r2SCAN+rVV10 predicts that Ba5BiAs2 (space group I4/mcm) has a calculated band gap with spin-orbit coupling of 0.00 eV.

r2SCAN predicts that La2Pt4Ga3Bi (space group P-4m2) has a calculated band gap with spin-orbit coupling of 0.00 eV.

r2SCAN predicts that Ba2Pd6PtSb (space group C2/m) has a calculated band gap with spin-orbit coupling of 0.00 eV.

HSE06 predicts that Li4Sc3GaS8 (space group R-3m) has a calculated band gap with spin-orbit coupling of 1.64 eV.

r2SCAN+rVV10 gives In3SnBi (space group P21/m) a calculated band gap with spin-orbit coupling of 0.00 eV.

r2SCAN gives Sr2PdPt3Zn4 (space group P-4m2) a calculated band gap with spin-orbit coupling of 0.00 eV.

r2SCAN+rVV10 gives BaSn2Bi (space group Cmcm) a calculated band gap with spin-orbit coupling of 0.00 eV.

r2SCAN+rVV10 predicts that Tl5Sn3Cl12 (space group P-62m) has a calculated band gap with spin-orbit coupling of 0.00 eV.

r2SCAN predicts that CaScSn (space group Pnma) has a calculated band gap with spin-orbit coupling of 0.00 eV.

r2SCAN gives Mg5In4Sn (space group P4/mmm) a calculated band gap with spin-orbit coupling of 0.00 eV.

HSE06 predicts that BaSbF (space group P2_1/m) has a calculated band gap with spin-orbit coupling of 0.00 eV.

HSE06 predicts that BaSr2Ag2Sn2 (space group R-3m) has a calculated band gap with spin-orbit coupling of 0.00 eV.

r2SCAN predicts that Ta2RhSi2 (space group C2/m) has a calculated band gap with spin-orbit coupling of 0.00 eV.

HSE06 gives FrInTe (space group Cmcm) a calculated band gap with spin-orbit coupling of 0.00 eV.

HSE06 predicts that BaZnPb (space group P6_3/mmc) has a calculated band gap with spin-orbit coupling of 0.00 eV.

HSE06 predicts that Ba2Pd3ZnSb4 (space group P-4m2) has a calculated band gap with spin-orbit coupling of 0.00 eV.